Simulation summary

When a neutral vacant Y site (next to 2 Se and 4 Si) in tetragonal Y2SiSe (P4/mmm) (supercell of 32 atoms) is calculated with optB88-vdW, the density of states within about 0.4 eV of the Fermi level is 0.370 states/eV per atom. When orthorhombic GaMnZr2Hf3Sb2 (Amm2) is calculated with HISS, the density of states within about 0.4 eV of the Fermi level is 0.341 states/eV per atom, the spin polarisation near the Fermi level is -10.76 % and the largest spin moment on one atom is 4.570 μB.